First-principles data

amorphous SiO2 with 4.1 OH per nm², reaction [C2H3O2]* + Ru(EtCp)(dmpd) → dmpd* + [C2H3O2]Ru(EtCp)* (Ru(EtCp)(dmpd) = (2,4-dimethylpentadienyl)(ethylcyclopentadienyl)ruthenium) at a full inhibitor layer of acetic acid (bound by AcOH + OH* → C2H3O2* + H2O; 3.4 per nm²), 1.45 nm² cell, gas at 10 Pa | transition-state theory on optB88-vdW//r²SCAN+rVV10 (remark: not checked against measurements; a higher saddle may lie on the way; crowded by its periodic images; from a constrained structure, not a true saddle; one patch of a glass that a learned potential made; the slab has a lower form; with estimated vibrations) | log10[k(250 °C)/s⁻¹] for the adsorbed precursor state reacting -14.4
amorphous HfO2 with 6.7 OH per nm², reaction [C2H5S]* + HfCl4 → Cl* + [C2H5S]HfCl3 at a full inhibitor layer of ethanethiol (bound by EtSH + OH* → C2H5S* + H2O; 3.3 per nm²), 1.19 nm² cell, gas at 10 Pa | transition-state theory on optB88-vdW//r²SCAN+rVV10 (remark: not checked against measurements; from a constrained structure, not a true saddle; one patch of a glass that a learned potential made; the constraint may raise the top; the products lie above the transition state; with estimated vibrations) | log10[k(250 °C)/s⁻¹] for the adsorbed precursor state reacting 4.6
amorphous Al2O3 with 7.2 OH per nm², reaction O-[C3H9Si]* + MoF6 → O-MoF5* + [C3H9Si]F at a full inhibitor layer of (dimethylamino)trimethylsilane (bound by SiMe3(NMe2) + H* → SiC3H9* + C2H7N; 2.7 per nm²), less one molecule per cell,, 1.11 nm² cell, gas at 10 Pa | transition-state theory on optB88-vdW//r²SCAN+rVV10 (remark: not checked against measurements; an unconfirmed saddle; one patch of a glass that a learned potential made; the slab has a lower form; with estimated vibrations) | log10[k(400 °C)/s⁻¹] for the adsorbed precursor state reacting 4.8
a-Si3N4 with an areal density of 4.3 per nm² for NH2 and 4.3 per nm² for NH, reaction Mo(CO)6 → Mo(CO)5* + CO at a full inhibitor layer of acetylacetone (enol) (bound by Hacac + NH2* → C5H7O2* + NH3; 3.4 per nm²), less one molecule per cell,, 1.16 nm² slab cell, gas phase at 10 Pa | transition-state theory on rev-vdW-DF2//r²SCAN+rVV10 (remark: not checked against measurements; from a constrained structure, not a true saddle; its edge-sharing tetrahedra may be unusually reactive; one patch of a glass that a learned potential made; the slab has a lower form; with estimated vibrations) | log10[k(250 °C)/s⁻¹] for the adsorbed precursor state reacting -7.7